MoTeS4 [#10] by r²SCAN+rVV10 (remark: doubtful: the cell and its end members may not have kept one structure) -> energy of mixing from TeS2 and MoS2 in the R-3m structure 27.60 meV/atom